* trigonal Al2Au2BaMg (#164): r²SCAN plasma frequency 5.04 eV, square root of the mean-square Fermi velocity 8.05 ×10⁵ m/s, ρ0λ product 16.8 ×10⁻¹⁶ Ω m², minimum plasma frequency 1.12 eV, maximum plasma energy ħω_p 6.13 eV, resistivity × MFP along the best axis 11.5 ×10⁻¹⁶ Ω m²
* orthorhombic BaIn3Mg2 (#63): r²SCAN plasma frequency 3.71 eV, square root of the mean-square Fermi velocity 5.24 ×10⁵ m/s, ρ0λ product 20.6 ×10⁻¹⁶ Ω m², minimum plasma frequency 3.00 eV, maximum plasma energy ħω_p 4.82 eV, resistivity × MFP along the best axis 13.4 ×10⁻¹⁶ Ω m²
* monoclinic FeNbSe3 (#11): r²SCAN+rVV10 plasma frequency 0.87 eV, square root of the mean-square Fermi velocity 2.03 ×10⁵ m/s, ρ0λ product 160 ×10⁻¹⁶ Ω m², minimum plasma frequency 0.30 eV, maximum plasma energy ħω_p 1.43 eV, resistivity × MFP along the best axis 64.5 ×10⁻¹⁶ Ω m²
* tetragonal Ni5Sc4Sr (#123): r²SCAN plasma frequency 4.64 eV, square root of the mean-square Fermi velocity 4.77 ×10⁵ m/s, ρ0λ product 11.5 ×10⁻¹⁶ Ω m², minimum plasma frequency 2.39 eV, maximum plasma energy ħω_p 5.43 eV, resistivity × MFP along the best axis 8.69 ×10⁻¹⁶ Ω m²
* tetragonal Mn2NbPt (#123): r²SCAN plasma frequency 3.89 eV, square root of the mean-square Fermi velocity 4.99 ×10⁵ m/s, ρ0λ product 17.7 ×10⁻¹⁶ Ω m², minimum plasma frequency 3.59 eV, maximum plasma energy ħω_p 4.43 eV, resistivity × MFP along the best axis 14.8 ×10⁻¹⁶ Ω m²
* Zr4W3 (P6/mmm): r²SCAN plasma frequency 4.03 eV, square root of the mean-square Fermi velocity 3.80 ×10⁵ m/s, ρ0λ product 13.0 ×10⁻¹⁶ Ω m², minimum plasma frequency 3.55 eV, maximum plasma energy ħω_p 4.25 eV, resistivity × MFP along the best axis 12.3 ×10⁻¹⁶ Ω m²
* orthorhombic CuNi14Si (#38): r²SCAN plasma frequency 4.30 eV, square root of the mean-square Fermi velocity 2.72 ×10⁵ m/s, ρ0λ product 9.64 ×10⁻¹⁶ Ω m², minimum plasma frequency 4.16 eV, maximum plasma energy ħω_p 4.52 eV, resistivity × MFP along the best axis 7.78 ×10⁻¹⁶ Ω m²
* tetragonal CoMnTi4 (#123): r²SCAN plasma frequency 4.06 eV, square root of the mean-square Fermi velocity 3.28 ×10⁵ m/s, ρ0λ product 10.4 ×10⁻¹⁶ Ω m², minimum plasma frequency 3.11 eV, maximum plasma energy ħω_p 4.46 eV, resistivity × MFP along the best axis 8.81 ×10⁻¹⁶ Ω m²
* monoclinic Al3Co (#12): r²SCAN plasma frequency 3.17 eV, square root of the mean-square Fermi velocity 4.75 ×10⁵ m/s, ρ0λ product 24.8 ×10⁻¹⁶ Ω m², minimum plasma frequency 1.79 eV, maximum plasma energy ħω_p 4.32 eV, resistivity × MFP along the best axis 14.1 ×10⁻¹⁶ Ω m²
* orthorhombic NiRu5Ta6 (#71): r²SCAN plasma frequency 4.23 eV, square root of the mean-square Fermi velocity 3.58 ×10⁵ m/s, ρ0λ product 11.1 ×10⁻¹⁶ Ω m², minimum plasma frequency 4.04 eV, maximum plasma energy ħω_p 4.46 eV, resistivity × MFP along the best axis 9.48 ×10⁻¹⁶ Ω m²
* cubic HgTm (#221): r²SCAN plasma frequency 5.28 eV, square root of the mean-square Fermi velocity 6.72 ×10⁵ m/s, ρ0λ product 12.3 ×10⁻¹⁶ Ω m²
* tetragonal CuGa5La (#123): r²SCAN plasma frequency 5.83 eV, square root of the mean-square Fermi velocity 7.79 ×10⁵ m/s, ρ0λ product 12.5 ×10⁻¹⁶ Ω m², minimum plasma frequency 5.16 eV, maximum plasma energy ħω_p 6.14 eV, resistivity × MFP along the best axis 11.5 ×10⁻¹⁶ Ω m²
* hexagonal CuLuSi (#194): r²SCAN plasma frequency 3.23 eV, square root of the mean-square Fermi velocity 4.46 ×10⁵ m/s, ρ0λ product 24.9 ×10⁻¹⁶ Ω m², minimum plasma frequency 2.27 eV, maximum plasma energy ħω_p 3.62 eV, resistivity × MFP along the best axis 20.3 ×10⁻¹⁶ Ω m²
* rhombohedral ordered Ba0.75Sr0.25Al2 (#160): r²SCAN plasma frequency 4.55 eV, square root of the mean-square Fermi velocity 6.37 ×10⁵ m/s, ρ0λ product 15.8 ×10⁻¹⁶ Ω m², minimum plasma frequency 4.32 eV, maximum plasma energy ħω_p 4.67 eV, resistivity × MFP along the best axis 15.1 ×10⁻¹⁶ Ω m²
* monoclinic IrSbSr (#12): r²SCAN+rVV10 plasma frequency 2.35 eV, square root of the mean-square Fermi velocity 4.36 ×10⁵ m/s, ρ0λ product 40.2 ×10⁻¹⁶ Ω m², minimum plasma frequency 2.12 eV, maximum plasma energy ħω_p 2.56 eV, resistivity × MFP along the best axis 34.9 ×10⁻¹⁶ Ω m²
* orthorhombic GaHfTa (#69): r²SCAN plasma frequency 3.15 eV, square root of the mean-square Fermi velocity 4.90 ×10⁵ m/s, ρ0λ product 25.1 ×10⁻¹⁶ Ω m², minimum plasma frequency 2.68 eV, maximum plasma energy ħω_p 3.83 eV, resistivity × MFP along the best axis 16.9 ×10⁻¹⁶ Ω m²